Formula & Space group & Case & Method & Remark & Result \\
\hline
zinc-blende GaP & F$\bar{4}$3m & Ni interstitial, in the most stable geometry along its diffusion pathway & GGA-PBEsol & not checked against measurements & minimum principal component of the elastic dipole tensor for q = 0 (positive = expansive) 2.1 eV; middle principal value of the elastic dipole tensor P$_{ij}$ at q = 0 (positive = expands the crystal) 2.1 eV; largest eigenvalue of the defect force-dipole tensor at charge 0 (positive when the defect expands the lattice) 3.9 eV \\
diamond cubic Si & - & complex of the Cl interstitial and C on a lattice site, net spin moment: 0 μB for charge +1, 1 μB for charge 0 & HISS & such values missed their lab check & optical ionization energy (vertical) for electron detrapping from charge 0 0.49 eV; photon energy of vertical emission on hole capture at charge 0, if radiative 0.94 eV \\
bulk GaP (F-43m) in which O substitutes for 6.25% of the P (N_O = 1.5×10²¹ cm⁻³) & - & periodic dopants in charge state q = 0, undoped lattice parameters from r2SCAN, w/o SOC & r²SCAN & not checked against measurements; one dopant per cell can't show mixed charge states & number of mobile carriers per dopant in the bands of the host 0.00 \\
loss of CO from adsorbed Co(CO)$_4$, giving Co(CO)$_3$* and CO*, on Si-terminated CoSi$_2$(111) already carrying 5.4 CH$_3$ per nm² & - & simulation cell of 1.12 nm² in the surface plane & harmonic transition-state theory on r2SCAN+rVV10//rev-vdW-DF2 & the same calculation in rev-vdW-DF2 missed its lab check on clean surfaces' barriers; the surface itself rearranges; only an estimate, as no saddle converged; may be too fast, as any rise to the separated fragments isn't counted & log10 k$_f$(200 °C) in s⁻¹ 9.5; log10 k$_f$(300 °C) in s⁻¹ 10.2; log10 k$_f$(400 °C) in s⁻¹ 10.6 \\
reaction Ti(N(CH3)2)4* → Ti(N(CH3)2)3* + N(CH3)2* on Si-terminated C54-TiSi2(111) precovered with 8.8 Si per nm² & - & simulation cell of 1.82 nm² in the surface plane & harmonic transition-state theory on r2SCAN+rVV10//rev-vdW-DF2 & the same calculation in rev-vdW-DF2 missed its lab check on clean surfaces' barriers; the barrier may be far too high, as the path may not begin at the reactant's lowest pose; the search may have missed a lower arrangement of the layer & log10 k$_f$(200 °C) in s⁻¹ 4.6; log10 k$_f$(300 °C) in s⁻¹ 5.8; log10 k$_f$(400 °C) in s⁻¹ 6.7; log10 of the reactive uptake coefficient per gas-surface collision at T = 300 °C 0.0 \\
amorphous phase of In-Ga-Zn-O with 10:1:1 cation stoichiometry & - & O atom (bonded to 3 In at 2.14 to 2.26 Å), quenched structure 5, no defects & r²SCAN & such values missed their lab check; a learned potential made the glass & oxygen-17 quadrupolar coupling C_Q 3.53 MHz; η (EFG) 0.62 \\
reaction Al(CH3)3* → Al(CH3)2* + CH3* on Al/Ni-terminated NiAl(110) precovered with 3.0 (EtCp) per nm² & - & simulation cell of 1.64 nm² in the surface plane & harmonic transition-state theory on r2SCAN+rVV10//rev-vdW-DF2 & the same calculation in rev-vdW-DF2 missed its lab check on clean surfaces' barriers; the saddle has no imaginary mode on a rigid slab; the layer rearranges into a higher form than its reference, and a lower one may exist & log10 of the backward rate constant in site⁻¹ s⁻¹ at 300 °C and unit coverages 8.2 \\
β-Si$_3$N$_4$(0001) at surface densities of 6.0 Cl nm⁻² and 6.0 NH nm⁻² & - & etch step (*N)2(*NH)SiCl + HF(g) + H2O(g) → (*N)2SiClF + *NH2 + H2O(g) (HF breaking the Si-N back bond (to *NH), with H2O as the proton's relay), periodic slab with a lateral area of 1.50 nm² & RPBE//r2SCAN+rVV10 & not checked against measurements; the path runs on past a lower adduct & reaction energy ΔE$_r$ (free reactants → free products) 1.77 eV; energy of the adsorbed products relative to the separated reactants 1.77 eV; desorption energy E$_{des}$ of the volatile product 0.00 eV \\
amorphous In-Ga oxide (In:Ga = 2:1) & - & O atom (bonded to 2 In and 1 Ga; 2.45 Å from the defect) (the lower in coupling of 2 such) at interstitial H (charge -1; as H on metal; nearest metals Ga at 1.6 Å, In at 2.1 Å, Ga at 3.0 Å, Ga at 3.1 Å and Ga at 3.4 Å) & HSE06 on r2SCAN geometries & such values missed their lab check; a learned potential made the glass; usually not the lowest form at this charge & oxygen-17 quadrupolar coupling C_Q 5.20 MHz \\
isolated In adatom on clean β-Mo$_2$N(001) & - & unreacted with the surface & GGA-PBEsol & the same calculation in r2SCAN+rVV10 missed its lab check & adatom binding energy E$_b$, free-atom reference (positive = bound) 3.21 eV \\
isolated Co_ad on Ru(0001) with a 1/4 ML N adlayer & - & - & r2SCAN+rVV10 & not checked against measurements; the slab's magnetism may be an artefact; the added element's arrangement is assumed & E$_d$ (hopping, easiest direction) 0.376 eV \\
gas-phase dissociation Hf(NMe2)3(OSiH3) → Hf(NMe2)2(OSiH3) + NMe2 & - & - & ωB97M-V//ωB97X-D3(BJ) & not checked against measurements & bond cleavage energy at 0 K 4.14 eV \\
O-vacancy complex with 2 N in place of 2 neighboring O, near the interface between amorphous SiO$_2$ and the amorphous InGaZnO$_4$ beneath it & - & 6.4 Å from interface 1 on the amorphous InGaZnO$_4$ side & HSE & one site in one model; the defect moves or rebonds away from this site & net spin magnetic moment in charge state +5 1 μ_B; largest atomic Hirshfeld spin population, on N, charge state +5 0.55 μ_B \\
hydroxyl-terminated α-Al$_2$O$_3$(0001) (15.3 μ-OH/nm²) & - & band of the bend of OH bonded to two Al and Hf (the higher in wavenumber of 2 such; 2 modes per cell) at the reacting site before the step O-H* + O-Hf(OH)3* → (O)2Hf(OH)2* + H2O (earlier: HfCl4 binds at O-H and loses Cl as HCl, then H2O replaces the grafted group's Cl with OH, releasing HCl (three times)), lateral cell size 1.4 nm² & GGA-PBEsol & such values missed their lab check in r2SCAN+rVV10 & intensity-weighted band center in the harmonic approximation 1069 1/cm \\
α-AlF$_3$ & - & O interstitial & HSE & a lower state may be missing; the guest may have taken a host atom's site; a charge may not be stable; the host's gap may be too narrow; this method missed its lab check & ε(-/2-) − E$_v$ 6.34 eV; E$_c$ − ε(-/2-) 4.21 eV \\
non-crystalline Ga-Zn oxide of metal composition Ga:Zn = 5:1 & - & O atom (bonded to 3 Ga at 1.84 to 1.87 Å), quenched structure 6, no defects & HSE06 on r2SCAN geometries & such values missed their lab check; a learned potential made the glass & oxygen-17 quadrupolar coupling C_Q 5.56 MHz \\
bare (110)-oriented tantalum surface & - & C atom (bonded to O and 2 C, and to Ta of the surface) of intact adsorbed acetylacetone (enol), areal coverage of 0.81 per square nanometer & r2SCAN ΔSCF on r2SCAN+rVV10 geometries & its lab check passed, but had no case like this & C 1s core-level binding energy relative to E$_F$ (calibrated against one experimental peak) 285.52 eV \\
Cp2MoH2(ads) → CpMoH2(ads) + Cp(ads) on Mo(110) with 11.4 O/nm² preadsorbed & - & simulation cell of 1.75 nm² in the surface plane & optB88-vdW//rev-vdW-DF2 & the same calculation in rev-vdW-DF2 missed its lab check on clean surfaces' barriers; an adsorbate's ring lies on the surface, and has nearly left its metal; the layer has a lower arrangement that the search missed; the barrier may be far too high, as the path may not begin at the reactant's lowest pose; the saddle has no imaginary mode on a rigid slab; the layer rearranges into a higher form than its reference, and a lower one may exist & activation energy (E$_a$) relative to the adsorbed reactant state 0.80 eV \\
diffusion of the pair of substitutional As and a vacancy on Si sites along the (101) twin boundary in MnP-type NiSi & - & - & r²SCAN & not checked against measurements & defect segregation energy, E$_{seg}$, from the NiSi bulk to the boundary (negative for attraction) -0.05 eV \\
amorphous InGaZnO4 of low density (5.53 g/cm³) & - & O atom (neighbours Ga at 1.93 Å (which has 4 O), Zn at 2.01 Å (4 O), Zn at 2.08 Å (4 O), In at 2.18 Å (5 O); 2.56 Å from the defect) at an O vacancy holding two H (charge 0; as two H on metals; the missing O was bonded to 3 In and 1 Ga; nearest metals Ga at 1.9 Å, In at 2.3 Å, In at 2.4 Å, In at 2.8 Å and Zn at 3.3 Å) & r²SCAN & such values missed their lab check; a learned potential made the glass; includes a lasting rearrangement of the glass; the sign means little, as η is near 1 & oxygen-17 quadrupolar coupling C_Q -2.35 MHz; η (EFG) 0.94 \\
AlI$_3$ on Al-terminated theta-phase CuAl$_2$(001) with a preadsorbed chlorine density of 8.2 × 10¹⁴ atoms/cm² & - & simulation cell of 1.46 nm² in the surface plane & optB88-vdW//rev-vdW-DF2 & a rough estimate, and no saddle & molecular penetration barrier of the covering layer, gas-phase reference 0.02 eV \\
gas-phase ligand-exchange reaction GeH$_2$Cl$_2$ + BH$_3$ → GeH$_3$Cl + BH$_2$Cl & - & - & transition-state theory with Eckart tunneling on r2SCAN-D4//ωB97X-D3(BJ) & not checked against measurements & log10 of the high-pressure-limit rate constant (cm³ molecule⁻¹ s⁻¹) at 100 °C -16.2; log10 of the high-pressure-limit rate constant (cm³ molecule⁻¹ s⁻¹) at 200 °C -15.6; log10 of the high-pressure-limit rate constant (cm³ molecule⁻¹ s⁻¹) at 300 °C -15.1; log10 of the high-pressure-limit rate constant (cm³ molecule⁻¹ s⁻¹) at 400 °C -14.8 \\
gas-phase reaction CH3C(O)OH + SiCl(OSiH3)3 → HCl + Si(OSiH3)3(OC(O)(CH3)) & - & second reactant: a molecular model of a chloride; surface modeled: silica & transition-state theory with Eckart tunneling on ωB97M-V//ωB97X-D3(BJ) & not checked against measurements & log10 of the high-pressure-limit rate constant (cm³ molecule⁻¹ s⁻¹) at 100 °C -26.0; log10 of the high-pressure-limit rate constant (cm³ molecule⁻¹ s⁻¹) at 200 °C -23.9; log10 of the high-pressure-limit rate constant (cm³ molecule⁻¹ s⁻¹) at 300 °C -22.5; log10 of the high-pressure-limit rate constant (cm³ molecule⁻¹ s⁻¹) at 400 °C -21.5 \\
α-cristobalite SiO2(101) with 4.9 single silanols per nm² & - & band of the symmetric Mo-Cl stretch of Cl bonded to Mo (mixed with the Mo-S stretch of SH bonded to Mo; one mode per cell) at the reacting site after the step O-MoCl4* + H2S → O-MoCl3(SH)* + HCl (earlier: MoCl5 binds at O-H and loses Cl as HCl), 1.6 nm² cell & rev-vdW-DF2 & the product may have lower forms & average bond length for the stretching mode 2.272 angstrom \\